Calculations on Al at the Σ13 (31-40) symmetric tilt grain boundary about [0001] in hcp Ru (substituted for Ru where the boundary is most open, one solute atom per 0.83 nm² of grain boundary) with DFT (r2SCAN) (remark: this method missed its lab check) yield an E_seg relative to a substitutional site in bulk Ru (negative if bound) of -0.54 eV.